Computed values

| formula | case | functional | remark | reaction threshold energy from thermochemistry at 0 K [eV] |
|---|---|---|---|---|
| electron-induced loss of a singly charged bromine cation from gas-phase ZnClBr leaving neutral ZnCl and 2 free electrons | - | ωB97M-V//ωB97X-D3(BJ) | not checked against measurements | 15.51 |
| gas-phase dissociative electron attachment e⁻ + AlMe2I → AlMeI + CH3⁻ | - | CCSD(T)//ωB97X-D3(BJ) | not checked against measurements | 3.43 |
| dissociative electron capture by gaseous SiH(SiH$_3$)$_2$ to form the SiH$_3$SiH⁻ anion and neutral SiH$_3$ | - | CCSD(T)//ωB97X-D3(BJ) | not checked against measurements | 0.93 |
| gas-phase dissociative ionization e⁻ + Ir(thd)(CO) → Ir(thd)⁺ + CO + 2 e⁻ | thd: 2,2,6,6-tetramethyl-3,5-heptanedionato | B2GP-PLYP-D3(BJ)//ωB97X-D3(BJ) | not checked against measurements | 10.03 |